Simulation summary

r2SCAN run on Hf3 O18 Y4 Zr3 (Cm) finished: minimum distance from O to its nearest neighbors = 1.996 Å, longest O–neighbour distance in the first coordination sphere = 2.376 Å
PBEsol run on Ag2 Cu1 Fe1 O4 (P2/m) finished: minimum distance from O to its nearest neighbors = 1.869 Å, longest O–neighbour distance in the first coordination sphere = 2.143 Å
r2SCAN run on M'-LuTaO4 (P2/c) finished: minimum distance from O to its nearest neighbors = 1.874 Å, longest O–neighbour distance in the first coordination sphere = 1.980 Å
r2SCAN run on β-tungsten oxide (W10O29) finished: minimum distance from O to its nearest neighbors = 1.745 Å
rVV10 run on C6H15N3O7 (P2_1) finished: minimum distance from O to its nearest neighbors = 1.087 Å, longest O–neighbour distance in the first coordination sphere = 1.405 Å
r²SCAN+rVV10 run on O8 S2 Sn1 (C2/m) finished: minimum distance from O to its nearest neighbors = 1.414 Å, longest O–neighbour distance in the first coordination sphere = 1.527 Å
PBEsol run on O4 Sr1 W1 (P2/c) finished: minimum distance from O to its nearest neighbors = 1.791 Å, longest O–neighbour distance in the first coordination sphere = 1.931 Å
r²SCAN+D3(BJ) run on C14H14N4O4 (P-1), at 1 GPa (remark: doubtful: two programs disagree under rVV10) finished: minimum distance from O to its nearest neighbors = 1.045 Å, change in cell volume = -5.891 %
r2SCAN run on CaSeO3 (P21/c) finished: minimum distance from O to its nearest neighbors = 1.699 Å, longest O–neighbour distance in the first coordination sphere = 1.725 Å
r²SCAN+D3(BJ) run on Cl4 K1 O1 Os1 (C2/m) finished: minimum distance from O to its nearest neighbors = 1.853 Å, longest O–neighbour distance in the first coordination sphere = 1.853 Å
r2SCAN run on Ca1 Ga4 O7 (C2/c) finished: minimum distance from O to its nearest neighbors = 1.809 Å, longest O–neighbour distance in the first coordination sphere = 1.886 Å
PBEsol run on La2YCu3O6 (C2/m) finished: minimum distance from O to its nearest neighbors = 1.795 Å, longest O–neighbour distance in the first coordination sphere = 1.803 Å
r2SCAN run on Ag1 O8 P2 Rh1 (C2/m) finished: minimum distance from O to its nearest neighbors = 1.502 Å, longest O–neighbour distance in the first coordination sphere = 1.564 Å
r2SCAN run on Al1 Cu2 In1 O4 (P2/m) finished: minimum distance from O to its nearest neighbors = 1.842 Å, longest O–neighbour distance in the first coordination sphere = 2.185 Å
r2SCAN run on Na5 Np1 O6 (C2/m) finished: minimum distance from O to its nearest neighbors = 1.997 Å, longest O–neighbour distance in the first coordination sphere = 2.045 Å
r2SCAN run on Cs2U2O7 (C2/m) finished: minimum distance from O to its nearest neighbors = 1.851 Å, longest O–neighbour distance in the first coordination sphere = 2.327 Å
PBEsol run on tetragonal WO3 (P4/ncc), -1.5% uniaxial strain along [001] finished: minimum distance from O to its nearest neighbors = 1.780 Å, longest O–neighbour distance in the first coordination sphere = 1.903 Å
HSE06+D3 run on C4Cl6Ge2O4Ru (P21/c) finished: minimum distance from O to its nearest neighbors = 1.132 Å, longest O–neighbour distance in the first coordination sphere = 1.132 Å
r²SCAN+D3(BJ) run on O4 Ru1 (C2/c) finished: minimum distance from O to its nearest neighbors = 1.688 Å, longest O–neighbour distance in the first coordination sphere = 1.689 Å
PBEsol run on delafossite CuInO2 (R-3m) (remark: doubtful) finished: minimum distance from O to its nearest neighbors = 1.824 Å, longest O–neighbour distance in the first coordination sphere = 1.824 Å
r2SCAN run on C1 Cu1 N1 O1 (Cm) finished: minimum distance from O to its nearest neighbors = 1.177 Å, longest O–neighbour distance in the first coordination sphere = 1.196 Å
r2SCAN run on Mo1 O8 Ta2 (Cmm2), +6.75% shear strain between [010] and [001] finished: minimum distance from O to its nearest neighbors = 1.715 Å, longest O–neighbour distance in the first coordination sphere = 2.225 Å
PBEsol run on Co1 Cr1 Li2 O4 (C2/m) finished: minimum distance from O to its nearest neighbors = 1.922 Å, longest O–neighbour distance in the first coordination sphere = 2.148 Å
HSE06+D3 run on F6 N1 O2 P1 (C2/m) finished: minimum distance from O to its nearest neighbors = 1.122 Å, longest O–neighbour distance in the first coordination sphere = 1.122 Å
r2SCAN run on BaSrIn4O8 (Pm) finished: minimum distance from O to its nearest neighbors = 2.154 Å, longest O–neighbour distance in the first coordination sphere = 2.287 Å
r2SCAN run on In2GaAlO6 (Cm) finished: minimum distance from O to its nearest neighbors = 1.770 Å, longest O–neighbour distance in the first coordination sphere = 2.181 Å
r²SCAN+D3(BJ) run on C7H10O5 (P2_1) finished: minimum distance from O to its nearest neighbors = 0.988 Å, longest O–neighbour distance in the first coordination sphere = 1.474 Å
r2SCAN run on In2 O3 (C2/m) finished: minimum distance from O to its nearest neighbors = 2.085 Å, longest O–neighbour distance in the first coordination sphere = 2.395 Å
r2SCAN run on Hf2 Mo1 O10 W1 (Pm) finished: minimum distance from O to its nearest neighbors = 1.707 Å, longest O–neighbour distance in the first coordination sphere = 2.169 Å
r2SCAN run on Al2 O4 Sr1 (P2_1) finished: minimum distance from O to its nearest neighbors = 1.743 Å, longest O–neighbour distance in the first coordination sphere = 1.770 Å
PBEsol run on Mn1 O4 Ti1 V1 (Cm) finished: minimum distance from O to its nearest neighbors = 1.969 Å, longest O–neighbour distance in the first coordination sphere = 2.127 Å
r2SCAN run on O4 Pd1 Tc1 (P2_1/c) finished: minimum distance from O to its nearest neighbors = 1.882 Å, longest O–neighbour distance in the first coordination sphere = 2.108 Å